Computed values

amorphous InGaZnO4 (cooled at 270 K/ps), O atom (neighbours Zn at 1.92 Å (which has 3 O), Zn at 1.95 Å (4 O), Zn at 2.05 Å (5 O), In at 2.16 Å (6 O); 2.74 Å from the defect) at interstitial H (charge -1; as H on metal; nearest metals Zn at 1.7 Å, In at 1.8 Å, Ga at 2.5 Å, Zn at 3.3 Å and Zn at 3.3 Å) by r²SCAN ΔSCF (remark: not checked against measurements; a learned potential made the glass; usually not the lowest form at this charge; without the cell's charged background, about 0.2 eV higher per unit of positive charge) → core-level O 1s binding-energy shift (relative to its element's mean in the defect-free film) -0.22 eV